Simulation summary

LaIrAl4 (space group Pmma, No. 51) was studied in DFT-r2SCAN, where its magnetic moment equals 0.00 Bohr magnetons per atom.
Within HSE06+D3, PbSiO3 (space group R-3) is found to have a magnetic moment of 0.00 Bohr magnetons per atom.
Within DFT-r2SCAN, SmCoSi (space group P4/nmm, No. 129) (remark: 4f moments left out) is found to have a magnetic moment of 0.00 Bohr magnetons per atom.
Y2O2(O2) (space group C2/m, No. 12) was studied in r2SCANh, where its magnetic moment equals 0.00 Bohr magnetons per atom.